{"formula": "orthorhombic Si2CN4(100)/cubic Ta(100)", "xc": "r²SCAN+rVV10", "remark": "this method missed its lab check", "static dielectric constant ε⊥ of the film perpendicular to its plane": 5.13}
{"formula": "rhombohedral Al2O3(0001)/cubic Nb(111)", "xc": "r²SCAN+rVV10", "remark": "this method missed its lab check", "static dielectric constant ε⊥ of the film perpendicular to its plane": 11.3}
{"formula": "Pnma SrZrO3(101) on P63/mmc Ru(10-10)", "xc": "r²SCAN+rVV10", "remark": "it rests on a soft mode; this method missed its lab check", "static dielectric constant ε⊥ of the film perpendicular to its plane": 32.4}
{"formula": "orthorhombic ScAlN2(110)/cubic Pd(110)", "xc": "r²SCAN+rVV10", "remark": "this method missed its lab check", "static dielectric constant ε⊥ of the film perpendicular to its plane": 10.3}
{"formula": "orthorhombic SrZrO3(001)/cubic Ni(110)", "xc": "r²SCAN+rVV10", "remark": "it rests on a soft mode; this method missed its lab check", "static dielectric constant ε⊥ of the film perpendicular to its plane": 31.7}
{"formula": "P41212 SiO2(001) on Fm-3m Cu(100)", "xc": "r²SCAN+rVV10", "remark": "this method missed its lab check", "static dielectric constant ε⊥ of the film perpendicular to its plane": 3.86}
{"formula": "tetragonal MgF2(110)/tetragonal TiAl(001)", "xc": "r²SCAN+rVV10", "remark": "this method missed its lab check", "static dielectric constant ε⊥ of the film perpendicular to its plane": 5.39}
{"formula": "cubic CaF2(111)/hexagonal Co(0001)", "xc": "r²SCAN+rVV10", "remark": "this method missed its lab check", "static dielectric constant ε⊥ of the film perpendicular to its plane": 6.92}
{"formula": "P21/c La2Si2O7(001) on P42/mnm RuO2(101)", "xc": "r²SCAN+rVV10", "remark": "this method missed its lab check", "static dielectric constant ε⊥ of the film perpendicular to its plane": 10.7}
{"formula": "trigonal Mg(OH)2(0001)/cubic Al(111)", "xc": "r²SCAN+rVV10", "remark": "this method missed its lab check", "static dielectric constant ε⊥ of the film perpendicular to its plane": 4.05}
{"formula": "trigonal Si3N4(10-10)/cubic NiSi2(110), which rearranged", "xc": "r²SCAN+rVV10", "remark": "this method missed its lab check", "static dielectric constant ε⊥ of the film perpendicular to its plane": 7.84}
{"formula": "rhombohedral Ga2O3(0001)/cubic Pt(111)", "xc": "r²SCAN+rVV10", "remark": "this method missed its lab check", "static dielectric constant ε⊥ of the film perpendicular to its plane": 17.8}
{"formula": "tetragonal HfSiO4(101)/cubic Ta(110)", "xc": "r²SCAN+rVV10", "remark": "this method missed its lab check", "static dielectric constant ε⊥ of the film perpendicular to its plane": 11.6}
{"formula": "tetragonal MgF2(101)/cubic Pd(111)", "xc": "r²SCAN+rVV10", "remark": "this method missed its lab check", "static dielectric constant ε⊥ of the film perpendicular to its plane": 4.81}
{"formula": "orthorhombic ScAlN2(010)/orthorhombic NiSi(001)", "xc": "r²SCAN+rVV10", "remark": "carriers leaked into the film; this method missed its lab check", "static dielectric constant ε⊥ of the film perpendicular to its plane": 9.84}
{"formula": "orthorhombic ScAlN2(110)/cubic Al(110)", "xc": "r²SCAN+rVV10", "remark": "carriers leaked into the film; this method missed its lab check", "static dielectric constant ε⊥ of the film perpendicular to its plane": 10.3}
{"formula": "HfO2(010) [Pbca]/cubic Mo(100)", "xc": "r²SCAN+rVV10", "remark": "this method missed its lab check", "static dielectric constant ε⊥ of the film perpendicular to its plane": 22.6}
{"formula": "cubic La2Zr2O7(110)/hexagonal Ti(0001)", "xc": "r²SCAN+rVV10", "remark": "this method missed its lab check", "static dielectric constant ε⊥ of the film perpendicular to its plane": 28.5}
{"formula": "monoclinic Nb2O5(100)/hexagonal Ru(0001)", "xc": "r²SCAN+rVV10", "remark": "carriers leaked into the film; it rests on a soft mode; this method missed its lab check", "static dielectric constant ε⊥ of the film perpendicular to its plane": 39.7}
{"formula": "trigonal Ca(OH)2(0001)/hexagonal Ru(0001)", "xc": "r²SCAN+rVV10", "remark": "this method missed its lab check", "static dielectric constant ε⊥ of the film perpendicular to its plane": 4.31}
{"formula": "Pca21 ZrO2(110) on Fm-3m Ag(110)", "xc": "r²SCAN+rVV10", "remark": "this method missed its lab check", "static dielectric constant ε⊥ of the film perpendicular to its plane": 24.4}
{"formula": "Fm-3m BaF2(111) on Fm-3m ZrN(100)", "xc": "r²SCAN+rVV10", "remark": "this method missed its lab check", "static dielectric constant ε⊥ of the film perpendicular to its plane": 7.49}
{"formula": "P42/nmc HfO2(001), distorted by relaxation, on Fm-3m NbN(100)", "xc": "r²SCAN+rVV10", "remark": "this method missed its lab check", "static dielectric constant ε⊥ of the film perpendicular to its plane": 18.7}
{"formula": "rhombohedral YOF(01-12)/tetragonal Mo2N(101), which rearranged", "xc": "r²SCAN+rVV10", "remark": "this method missed its lab check", "static dielectric constant ε⊥ of the film perpendicular to its plane": 12.1}
{"formula": "Fm-3m CaF2(111) on Fm-3m NiSi2(111)", "xc": "r²SCAN+rVV10", "remark": "this method missed its lab check", "static dielectric constant ε⊥ of the film perpendicular to its plane": 6.90}
{"formula": "cubic La2Zr2O7(110)/cubic Rh(110)", "xc": "r²SCAN+rVV10", "remark": "this method missed its lab check", "static dielectric constant ε⊥ of the film perpendicular to its plane": 28.0}
{"formula": "Fm-3m MgO(100) on Fm-3m Ni(111)", "xc": "r²SCAN+rVV10", "remark": "this method missed its lab check", "static dielectric constant ε⊥ of the film perpendicular to its plane": 9.82}
{"formula": "hexagonal BeO(11-20)/cubic VN(100)", "xc": "r²SCAN+rVV10", "remark": "this method missed its lab check", "static dielectric constant ε⊥ of the film perpendicular to its plane": 6.70}
{"formula": "cubic MgAl2O4(100)/cubic Fe(100)", "xc": "r²SCAN+rVV10", "remark": "this method missed its lab check", "static dielectric constant ε⊥ of the film perpendicular to its plane": 7.97}
{"formula": "Pnma YScO3(001) on Im-3m Ta(110)", "xc": "r²SCAN+rVV10", "remark": "this method missed its lab check", "static dielectric constant ε⊥ of the film perpendicular to its plane": 23.9}
{"formula": "cubic CaF2(110)/hexagonal MoN(10-10)", "xc": "r²SCAN+rVV10", "remark": "this method missed its lab check", "static dielectric constant ε⊥ of the film perpendicular to its plane": 7.05}
{"formula": "HfO2(100) [Pca2_1]/tetragonal WSi2(001)", "xc": "r²SCAN+rVV10", "remark": "this method missed its lab check", "static dielectric constant ε⊥ of the film perpendicular to its plane": 18.5}